harmonic transition-state theory on r²SCAN+rVV10//rev-vdW-DF2 gives the ligand dissociation step on Ir(100) (SiH2OC(CF3)(CHC(CF3)(O))* → hfac* + SiH2*) (hfac: hexafluoroacetylacetonate) (remark: the same calculation in rev-vdW-DF2 missed its lab check on barriers; the saddle is mainly another motion than the bond's breaking; further bonds break past the saddle) a log10(k_1/s⁻¹), forward step, T = 200 °C of 10.5, a log10(k_1/s⁻¹), forward step, T = 300 °C of 11.0, a log10(k_1/s⁻¹), forward step, T = 400 °C of 11.3 and a log10 of the site-normalized backward rate constant in s⁻¹ at unit coverages, 300 °C of 8.3.
harmonic transition-state theory on r²SCAN+rVV10//rev-vdW-DF2 gives the reaction Ru(C2H5)Cp(CO)2* → RuCp(CO)2* + C2H5* on Ru(10-15) precovered with 8.9 NH per nm² (A = 1.69 nm²) (remark: the same calculation in rev-vdW-DF2 missed its lab check on clean surfaces' barriers; may be too fast, as any rise to the separated fragments isn't counted) a log10(k_1/s⁻¹), forward step, T = 200 °C of -4.4, a log10(k_1/s⁻¹), forward step, T = 300 °C of -1.4, a log10(k_1/s⁻¹), forward step, T = 400 °C of 0.8 and a log10 of the reactive uptake coefficient at 300 °C, excluding site blocking by the layer of -3.6.
harmonic transition-state theory on rev-vdW-DF2 gives the surface reaction MoO2I2_ads → MoO2I_ads + I_ads on Mo(321) with 10.8 × 10¹⁴ cm⁻² of preadsorbed H (A = 1.11 nm²) (remark: this method missed its lab check on clean surfaces' barriers; the layer rearranges into a higher form than its reference, and a lower one may exist; it may split as it lands; may be too fast, as any rise to the separated fragments isn't counted) a log10(k_1/s⁻¹), forward step, T = 200 °C of 11.2, a log10(k_1/s⁻¹), forward step, T = 300 °C of 11.5 and a log10(k_1/s⁻¹), forward step, T = 400 °C of 11.6.
harmonic transition-state theory on RPBE//rev-vdW-DF2 predicts that the reaction Rh(acac)(CO)2* + H* → Rh(CO)2* + Hacac* on Rh(100) (Hacac: acetylacetone (enol), acac: acetylacetonate) (remark: DFT didn't follow the whole path) has a log10 of the forward rate constant in site⁻¹ s⁻¹ at 200 °C and unit coverages of -1.2, a log10 of the forward rate constant in site⁻¹ s⁻¹ at 300 °C and unit coverages of 1.5, a log10 of the forward rate constant in site⁻¹ s⁻¹ at 400 °C and unit coverages of 3.3 and a log10 of the site-normalized backward rate constant in s⁻¹ at unit coverages, 300 °C of 1.4.
harmonic transition-state theory on rev-vdW-DF2 gives the elementary step CH3CCH2* + * → CH2CCH2* + H* on NiAl(100) with Al termination (remark: this method missed its lab check on barriers) a log10(k_1/s⁻¹), forward step, T = 200 °C of 3.7, a log10(k_1/s⁻¹), forward step, T = 300 °C of 5.3, a log10(k_1/s⁻¹), forward step, T = 400 °C of 6.4 and a log10 of the site-normalized backward rate constant in s⁻¹ at unit coverages, 300 °C of 1.1.
harmonic transition-state theory on optB88-vdW//rev-vdW-DF2 gives the reaction Co(EtCp)2* → Co(cyclo[C(CHCH3)CHCHCHCH])(EtCp)* + H* on Si-terminated CoSi2(111) precovered with 8.1 H per nm² (A = 1.49 nm²) (remark: the same calculation in rev-vdW-DF2 missed its lab check on clean surfaces' barriers; the layer has a lower arrangement that the search missed; may be too fast, as any rise to the separated fragments isn't counted) a log10(k_1/s⁻¹), forward step, T = 200 °C of 1.3, a log10(k_1/s⁻¹), forward step, T = 300 °C of 3.4 and a log10(k_1/s⁻¹), forward step, T = 400 °C of 4.8.